Simulation summary

ScIn2CrO6 (R3), Sn substituting for Cr, 1 in 4 by TASK → net spin moment of the cell 9.92 μB, largest spin moment on one atom 3.215 μB
ZrGe$_2$O$_6$ (C2/c), La substituting for Zr, 1 in 4 by DFT (PBEsol) → net spin moment of the cell 1 μB, largest spin moment on one atom 0.194 μB
Na$_2$ScSbSe$_4$ (P2/m), Sn substituting for Sb, 1 in 4 by DFT (LDA) (remark: doubtful) → net spin moment of the cell 0.234 μB, largest spin moment on one atom 0.044 μB
chalcopyrite zinc germanium diarsenide, Cl substituting for As, 1 in 16 by r²SCAN+rVV10 → net spin moment of the cell 1.926 μB, largest spin moment on one atom 0.244 μB
SrAg$_2$SeTe (P3m1), neutral Se antisite on the Ag site (next to 3 Ag, 3 Se and 1 Te), 30-atom cell by r²SCAN+D3(BJ) (remark: doubtful) → net spin moment of the cell 0.154 μB, largest spin moment on one atom 0.028 μB
Ta$_2$S, vanadium substituting for Ta (13-fold site) in a sheet, 12.5% V by r²SCAN+D3(BJ)-ATM (remark: doubtful: the moment doesn't fit the electron count, so bands are partly filled on this k-mesh) → net spin moment of the cell 1.52 μB, largest spin moment on one atom 1.439 μB
MgZn2Se2Te (P21), neutral H interstitial, 24-atom cell by DFT (LDA) (remark: doubtful) → net spin moment of the cell 0.001 μB, largest spin moment on one atom 0.000 μB
Al$_5$P$_3$As$_2$ (C2), neutral vacancy on the As sublattice, 30-atom cell by r²SCAN+D3(BJ)-ATM → net spin moment of the cell 1 μB, largest spin moment on one atom 0.076 μB
KScSeTe (R3m), neutral vacancy on the Te sublattice, 28-atom cell by DFT (PBEsol) (remark: doubtful: the moment doesn't fit the electron count, so bands are partly filled on this k-mesh) → net spin moment of the cell 1.171 μB, largest spin moment on one atom 0.114 μB
Cs$_2$HfF$_4$Cl$_2$ (C2/m), neutral vacancy on the Cl sublattice, 36-atom cell by DFT (r2SCAN) → net spin moment of the cell 1 μB
BaCuO$_6$I (P312), neutral vacancy on the Cu sublattice, 54-atom cell by DFT (r2SCAN) → net spin moment of the cell 7 μB, largest spin moment on one atom 1.006 μB
thenardite-type cadmium orthosilicate, neutral vacancy on the Si sublattice, 28-atom cell by DFT (PBEsol) → net spin moment of the cell 4 μB, largest spin moment on one atom 0.826 μB
AsSeCl, neutral vacancy on the Cl sublattice in a sheet, 36-atom cell by WC → net spin moment of the cell 0.999 μB, largest spin moment on one atom 0.073 μB
CdZnTe$_2$ (P1), Mn substituting for Zn (site 3 of 4), 1 in 8 by DFT (r2SCAN) → net spin moment of the cell 5 μB, largest spin moment on one atom 4.509 μB
MgAgAs-type TiPtGe, Bi substituting for Pt, 12.5% Bi by DFT (PBEsol) (remark: doubtful: the moment doesn't fit the electron count, so bands are partly filled on this k-mesh) → net spin moment of the cell 2.837 μB, largest spin moment on one atom 0.422 μB
K6CdTe4 (P63mc), neutral K vacancy (9-fold site), 44-atom cell by DFT (PBEsol) (remark: doubtful) → net spin moment of the cell 0.486 μB, largest spin moment on one atom 0.028 μB
α-cristobalite germanium(IV) oxide, Li substituting for Ge, 1 in 8 by PBEsol+D3 → net spin moment of the cell 1 μB, largest spin moment on one atom 0.251 μB
HoOH (F$\bar{4}$3m), N substituting for O, 25% N by TASK (remark: doubtful) → net spin moment of the cell 16.17 μB, largest spin moment on one atom 3.948 μB
WMoS$_2$Te$_2$ (R3m), Cr substituting for Mo, 1 in 4 by r²SCAN+rVV10 (remark: doubtful) → net spin moment of the cell 0.222 μB, largest spin moment on one atom 1.922 μB
AlGeTe3, neutral Al vacancy in a sheet, 40-atom cell by DFT (LDA) (remark: doubtful: the moment doesn't fit the electron count, so bands are partly filled on this k-mesh) → net spin moment of the cell 1.736 μB, largest spin moment on one atom 0.091 μB
calcium wolframate (CaWO$_4$) (C2/c), Re substituting for W, 1 in 4 by AK13 → net spin moment of the cell 1 μB, largest spin moment on one atom 0.760 μB
stishovite (SiO2) (P42/mnm), As substituting for Si, 1 in 8 by r²SCAN+D3(BJ)-ATM (remark: doubtful) → net spin moment of the cell 0.500 μB, largest spin moment on one atom 0.140 μB
tetragonal perovskite potassium metaniobate, Ru substituting for Nb, 1 in 8 by WC → net spin moment of the cell 3 μB, largest spin moment on one atom 1.469 μB
hexagonal digallium trisulfide, Bi substituting for S (site 3 of 3), 1 in 18 by MS-PBEl → net spin moment of the cell 1 μB, largest spin moment on one atom 0.363 μB